Calculated properties

| crystal | symmetry | case | method | remark | result |
|---|---|---|---|---|---|
| beta-Si3N4 | - | C on the Si site paired with interstitial H, total magnetic moment 1 μB for q = 0 and 0 μB for q = -1, metastable configuration at q = 0 | HSE06 + one-dimensional multiphonon theory | it has rearranged away from the named sites; one charge is never the lowest (negative U); from an extrapolated curve; other routes probably dominate; near or past the s-wave limit, so it only shows fast capture; such values missed their lab check badly, and real capture can be far faster | direct multiphonon capture cross-section at 300 K (hole capture at charge -1) 3.9e-15 cm²; direct multiphonon capture cross-section at 150 K (hole capture at charge -1) 6.7e-15 cm²; direct multiphonon capture cross-section at 450 K (hole capture at charge -1) 3.5e-15 cm²; direct multiphonon capture coefficient at 300 K (hole capture at charge -1) 4.5e-08 cm³/s; activation energy of the capture cross-section near 300 K (hole capture at charge -1) -0.01 eV |
| β-Ga2O3 | No. 12 | oxygen divacancy, at O sites with 3 Ga neighbors (average 1.91 Å) and 3 Ga neighbors (average 1.87 Å), spin moment 1 μB in the +1 charge state and 0 μB in the 0 charge state, with the 0 charge state in a metastable structure | HSE06 + one-dimensional multiphonon theory | one charge is never the lowest (negative U); such values missed their lab check badly, and real capture can be far faster | direct multiphonon capture cross-section at 300 K (electron capture at charge +1) 1.3e-13 cm²; direct multiphonon capture cross-section at 150 K (electron capture at charge +1) 2.8e-13 cm²; direct multiphonon capture cross-section at 450 K (electron capture at charge +1) 7.7e-14 cm²; direct multiphonon capture coefficient at 300 K (electron capture at charge +1) 2.8e-06 cm³/s; activation energy of the capture cross-section near 300 K (electron capture at charge +1) -0.03 eV |
| 4H-SiC | - | Cu on the Si site, at the h site of Si, total magnetic moment 3 μ_B for q = 0 and 2 μ_B for q = -1 | DD-r²SCAN + one-dimensional multiphonon theory with HSE06 coupling | other routes probably dominate; such values missed their lab check badly, and real capture can be far faster | direct multiphonon capture cross-section at 300 K (hole capture at charge -1) 6.9e-23 cm² |
| alpha-Ge | - | S at a substitutional site, spin magnetic moments of 0 and 1 μB in charge states +2 and +1, respectively | DD-r²SCAN + one-dimensional multiphonon theory with HSE06 coupling | other routes probably dominate; such values missed their lab check badly, and real capture can be far faster | direct multiphonon capture cross-section at 300 K (hole capture at charge +1) 3.2e-22 cm² |
| monoclinic HfO2 | P21/c | interstitial Au, net spin 0 μB at charge +1 and 1 μB at charge 0 | HISS + one-dimensional multiphonon theory with HSE06 coupling | one charge is never the lowest (negative U); from an extrapolated curve; near or past the s-wave limit, so it only shows fast capture; such values missed their lab check badly, and real capture can be far faster | direct multiphonon capture cross-section at 300 K (electron capture at charge +1) 1.4e-13 cm² |
| wurtzite GaN | No. 186 | Sc on the Ga site paired with a N-site vacancy, spin magnetic moments of 1 and 0 μB in charge states +2 and +1, respectively | HSE06 + one-dimensional multiphonon theory | other routes probably dominate; such values missed their lab check badly, and real capture can be far faster | direct multiphonon capture cross-section at 300 K (electron capture at charge +2) 1.1e-23 cm²; direct multiphonon capture cross-section at 450 K (electron capture at charge +2) 6.2e-22 cm²; direct multiphonon capture coefficient at 300 K (electron capture at charge +2) 2.9e-16 cm³/s; activation energy of the capture cross-section near 300 K (electron capture at charge +2) 0.23 eV |
| alpha-quartz SiO2 | P3221 | Br on O's site, net spin 1 μB at charge 0 and 0 μB at charge -1 | HSE06 + one-dimensional multiphonon theory | near or past the s-wave limit, so it only shows fast capture; such values missed their lab check badly, and real capture can be far faster | direct multiphonon capture cross-section at 300 K (electron capture at charge 0) 2.2e-13 cm²; direct multiphonon capture cross-section at 150 K (electron capture at charge 0) 2.9e-13 cm²; direct multiphonon capture cross-section at 450 K (electron capture at charge 0) 1.9e-13 cm²; direct multiphonon capture coefficient at 300 K (electron capture at charge 0) 3.7e-06 cm³/s; activation energy of the capture cross-section near 300 K (electron capture at charge 0) -0.01 eV |
| InGaZnO4 | No. 10 | O interstitial, cation-ordered cell, M = 1 μB at charge -1, M = 0 μB at charge -2 | HISS + one-dimensional multiphonon theory with HSE06 coupling | one charge is never the lowest (negative U); such values missed their lab check badly, and real capture can be far faster | direct multiphonon capture cross-section at 300 K (electron capture at charge -1) 1.9e-17 cm² |
| monoclinic ZrO2 | No. 14 | Mo on the Zr site, spin magnetic moments of 0 and 1 μB in charge states +2 and +1, respectively | HSE06 + one-dimensional multiphonon theory | other routes probably dominate; such values missed their lab check badly, and real capture can be far faster | direct multiphonon capture cross-section at 300 K (electron capture at charge +2) 1.2e-23 cm²; direct multiphonon capture cross-section at 150 K (electron capture at charge +2) 2.3e-24 cm²; direct multiphonon capture cross-section at 450 K (electron capture at charge +2) 1.3e-22 cm²; direct multiphonon capture coefficient at 300 K (electron capture at charge +2) 7.9e-17 cm³/s; activation energy of the capture cross-section near 300 K (electron capture at charge +2) 0.12 eV |
| diamond cubic Si | Fd-3m | S on Si's site next to interstitial Ni, net spin 0 μB at charge 0 and 1 μB at charge -1, in a metastable form at charge 0 | DD-r²SCAN + one-dimensional multiphonon theory with HSE06 coupling | it has rearranged away from the named sites; from an extrapolated curve; other routes probably dominate; such values missed their lab check badly, and real capture can be far faster | direct multiphonon capture cross-section at 300 K (electron capture at charge 0) 6.8e-19 cm² |
| sinoite (Si2N2O) | - | Si-site vacancy, total magnetic moment 0 μB for q = 0 and 1 μB for q = -1, metastable configuration at q = -1 | HISS + one-dimensional multiphonon theory with HSE06 coupling | one charge is never the lowest (negative U); other routes probably dominate; such values missed their lab check badly, and real capture can be far faster | direct multiphonon capture cross-section at 300 K (hole capture at charge -1) 4.3e-21 cm² |